| Compound | System | Theory | Remark | ΔE vs. polar Pca21 film [meV per formula unit] |
|---|---|---|---|---|
| o-Hf0.5Zr0.5O2 (Pbcn) | +2% biaxial strain relative to the polar phase's (101) plane, lowest-energy orientation for this phase, one Hf16Zr16O64 SQS cell | PBEsol | not checked against measurements | 67.1 |